{"compound": "clean Cu(111)", "system": "ordered monolayer of the thiol C10H5F17S (R-SH → RS* + ½ H2, R = 1H,1H,2H,2H-perfluorodecyl), molecules packed at 3.04 per nm², 1 to a cell", "method": "rev-vdW-DF2", "remark": "this kind of calculation missed its lab check; without the metal adatoms that real thiolates bind; such tilts were far too large", "off-normal tilt of the molecular chains [deg]": 45}
{"compound": "clean Co(0001)", "system": "ordered monolayer of the sulfonic acid C4H10O3S (R-SO3H → RSO3* + ½ H2, R = butyl), molecules packed at 3.81 per nm², 1 to a cell", "method": "rev-vdW-DF2", "remark": "this kind of calculation missed its lab check; such tilts were far too large", "off-normal tilt of the molecular chains [deg]": 45}
{"compound": "clean Mo(110)", "system": "ordered monolayer of the thiol C4H10S (R-SH → RS* + ½ H2, R = butyl), molecules packed at 3.58 per nm², 1 to a cell", "method": "rev-vdW-DF2", "remark": "this kind of calculation missed its lab check; such tilts were far too large", "off-normal tilt of the molecular chains [deg]": 63}
{"compound": "bare W(110)", "system": "ordered monolayer of the alcohol C18H38O (R-OH → RO* + ½ H2, R = octadecyl), 3.54 molecules per nm², 1 per cell", "method": "rev-vdW-DF2", "remark": "this kind of calculation missed its lab check; such tilts were far too large", "off-normal tilt of the molecular chains [deg]": 53}
{"compound": "clean Ru(0001)", "system": "ordered monolayer of the phosphonic acid C12H27O3P (R-PO(OH)2 → RPO3* + H2, R = dodecyl), molecules packed at 3.17 per nm², 1 to a cell", "method": "rev-vdW-DF2", "remark": "this kind of calculation missed its lab check; such tilts were far too large", "off-normal tilt of the molecular chains [deg]": 58}
{"compound": "clean Cu2O(111) surface", "system": "ordered monolayer of the sulfonic acid C12H26O3S (R-SO3H → RSO3* + H*, R = dodecyl, H* on a surface anion), molecules packed at 3.23 per nm², 1 to a cell", "method": "rev-vdW-DF2", "remark": "this kind of calculation missed its lab check; such tilts were far too large; a non-stoichiometric surface may be more stable; includes a rearrangement of the surface", "off-normal tilt of the molecular chains [deg]": 52}
{"compound": "Al2O3(0001) (α phase, clean surface)", "system": "ordered monolayer of the phosphonic acid C6H7O3P (R-PO(OH)2 → RPO3H* + H*, R = phenyl, H* on a surface anion), molecules packed at 2.56 per nm², 1 to a cell", "method": "rev-vdW-DF2", "remark": "this kind of calculation missed its lab check; such tilts were far too large; protons moved, so the layer isn't quite the equation's product; includes a rearrangement of the surface", "off-normal tilt of the molecular chains [deg]": 6}
{"compound": "bare (-111)-oriented monoclinic HfO2 surface", "system": "ordered monolayer of the thiol C12H26S (R-SH → RS* + H*, R = dodecyl, H* on a surface anion), molecules packed at 2.29 per nm², 1 to a cell", "method": "rev-vdW-DF2", "remark": "this kind of calculation missed its lab check; such tilts were far too large", "off-normal tilt of the molecular chains [deg]": 67}